Formula  lab value  Method  Vickers hardness (empirical estimate) [GPa]  Longitudinal speed of sound in a polycrystal [km/s]  Transverse speed of sound in a polycrystal [km/s]  Elastic Debye temperature [K]
gallium antimonide  Knoop hardness 450 kgf/mm² (300 K), longitudinal speed of sound 4.26 km/s (298 K), transverse speed of sound 2.52 km/s, Debye temperature 266 K (referred to 0 K)  DFT-PBE  4.252  3.940  2.306  244.9